Simulation summary

trigonal MgGeP2 (P3m1); r²SCAN (remark: doubtful: the result may have an error that comes from the set-up or the analysis); mean distance from the P site to its first shell of neighbours: 2.461 Å